DFT results

When neutral copper on the aluminum site in Rh2CuAl (P4/mmm, tetragonal) (supercell size: 32 atoms) is calculated with HSE06 hybrid DFT, the electronic DOS in a window of about ±0.4 eV centered on the Fermi energy is 0.623 states/eV per atom.
We ran HSE06 hybrid DFT on a niobium atom occupying a tungsten lattice site (next to 8 V and 6 W) in TaV2W3 (P4/mmm, tetragonal) (1/12 substitution) and found that its electronic DOS in a window of about ±0.4 eV centered on the Fermi energy is 0.741 states/eV per atom.
When a neutral P vacancy in Sc3P (Pnma) (32-atom cell) is calculated with r²SCAN+rVV10, the electronic DOS in a window of about ±0.4 eV centered on the Fermi energy is 0.980 states/eV per atom.
We ran r²SCAN+rVV10 on a neutral magnesium vacancy (site 4 of 4) in Mg4Ni5Sn6 (Cm, monoclinic) (supercell size: 45 atoms) and found that its electronic DOS in a window of about ±0.4 eV centered on the Fermi energy is 0.472 states/eV per atom.
When a neutral arsenic vacancy (site 1 of 2) in Sn4As3S (Cmmm, orthorhombic) (supercell size: 32 atoms) is calculated with DFT-LDA, the electronic DOS in a window of about ±0.4 eV centered on the Fermi energy is 0.379 states/eV per atom.
When YCu4Ga6 (P-6m2, hexagonal) is calculated with DFT-LDA, the electronic DOS in a window of about ±0.4 eV centered on the Fermi energy is 0.303 states/eV per atom.
When Ti3PtC2 (P63/mmc, hexagonal) is calculated with HISS, the electronic DOS in a window of about ±0.4 eV centered on the Fermi energy is 0.363 states/eV per atom.
When a neutral Cd-on-As antisite in CdSiAs2 (P-4m2) (32-atom cell) is calculated with HSE06 hybrid DFT, the electronic DOS in a window of about ±0.4 eV centered on the Fermi energy is 0.180 states/eV per atom.
We ran optB88-vdW on a zinc atom occupying a silicon lattice site in hexagonal YSi2 (1/16 substitution) and found that its electronic DOS in a window of about ±0.4 eV centered on the Fermi energy is 0.493 states/eV per atom.
When Cu4In3Bi (Pmm2, orthorhombic) is calculated with r2SCAN meta-GGA, the electronic DOS in a window of about ±0.4 eV centered on the Fermi energy is 0.366 states/eV per atom.
When La2Y2Sn2O (I4/mmm, tetragonal) is calculated with DFT (PBEsol), the electronic DOS in a window of about ±0.4 eV centered on the Fermi energy is 0.795 states/eV per atom.
When a neutral Ti-on-Si antisite (next to 2 Ir and 7 Ti) in Ti3Ir2Si3 (Cmcm) (48-atom cell) is calculated with HSE06 hybrid DFT, the electronic DOS in a window of about ±0.4 eV centered on the Fermi energy is 0.442 states/eV per atom.
We ran HSE06 hybrid DFT on neutral vanadium on the hafnium site in HfV2Ga4 (I4/mmm, tetragonal) (supercell size: 28 atoms) and found that its electronic DOS in a window of about ±0.4 eV centered on the Fermi energy is 0.304 states/eV per atom, its electron spin polarization in an energy window around E_F is 8.01 %, its M_tot per cell is 1.191 Bohr magnetons and its highest spin moment of any atom is 2.670 Bohr magnetons.
When a germanium atom occupying an aluminum lattice site (next to 2 Al, 4 B and 8 Ru) in Ru4Al3B2 (P4/mmm, tetragonal) (1/12 substitution) is calculated with HSE06 hybrid DFT, the electronic DOS in a window of about ±0.4 eV centered on the Fermi energy is 0.139 states/eV per atom.
When a calcium atom occupying a magnesium lattice site (next to 4 Ir, 4 Li and 6 Mg) in Li2MgIr (P-43m, cubic) (1/8 substitution) is calculated with DFT-LDA, the electronic DOS in a window of about ±0.4 eV centered on the Fermi energy is 0.340 states/eV per atom.
When CaV4O10 (Pm, monoclinic) is calculated with DFT (PBEsol), the electronic DOS in a window of about ±0.4 eV centered on the Fermi energy is 0.255 states/eV per atom, the electron spin polarization in an energy window around E_F is 30.32 % and the highest spin moment of any atom is 0.407 Bohr magnetons.